DFT results

1. thorium iridium germanide (Th3Ir2Ge4) (C2/m): r2SCAN formation energy -0.9 eV/atom